adsorbed CH4 on Mo(111) / r²SCAN+rVV10//rev-vdW-DF2 (remark: the same calculation in rev-vdW-DF2 missed its lab check on binding energies) / Gibbs free energy change on adsorption (harmonic) at 200 °C and 10 Pa 0.57 eV / Gibbs free energy change on adsorption (harmonic) at 300 °C and 10 Pa 0.74 eV / Gibbs free energy change on adsorption (harmonic) at 400 °C and 10 Pa 0.90 eV
SiCl3CH3 on the Si-terminated (021) facet of TiSi2 in the C49 structure (axis convention a < c < b) / r²SCAN+rVV10//rev-vdW-DF2 (remark: the same calculation in rev-vdW-DF2 missed its lab check on binding energies) / Gibbs free energy change on adsorption (harmonic) at 200 °C and 10 Pa 0.81 eV / Gibbs free energy change on adsorption (harmonic) at 300 °C and 10 Pa 1.05 eV / Gibbs free energy change on adsorption (harmonic) at 400 °C and 10 Pa 1.29 eV
adsorbed H2 on Ru(0001) / RPBE//rev-vdW-DF2 (remark: the same calculation in rev-vdW-DF2 missed its lab check on binding energies) / Gibbs free energy change on adsorption (harmonic) at 200 °C and 10 Pa 0.64 eV / Gibbs free energy change on adsorption (harmonic) at 300 °C and 10 Pa 0.83 eV / Gibbs free energy change on adsorption (harmonic) at 400 °C and 10 Pa 1.02 eV
SiF3N(CH3)2 adsorbate on the silicon-terminated (112) face of tetragonal-phase MoSi2 / r²SCAN+rVV10//rev-vdW-DF2 (remark: the same calculation in rev-vdW-DF2 missed its lab check on binding energies) / Gibbs free energy change on adsorption (harmonic) at 200 °C and 10 Pa 0.43 eV / Gibbs free energy change on adsorption (harmonic) at 300 °C and 10 Pa 0.71 eV / Gibbs free energy change on adsorption (harmonic) at 400 °C and 10 Pa 0.98 eV
Rh(MeCp)(chd) adsorbed on Rh(211), chd: 1,3-cyclohexadiene / r²SCAN+rVV10//rev-vdW-DF2 (remark: the same calculation in rev-vdW-DF2 missed its lab check on binding energies; the slab's lower magnetic state isn't used) / Gibbs free energy change on adsorption (harmonic) at 200 °C and 10 Pa -2.31 eV / Gibbs free energy change on adsorption (harmonic) at 300 °C and 10 Pa -2.00 eV / Gibbs free energy change on adsorption (harmonic) at 400 °C and 10 Pa -1.70 eV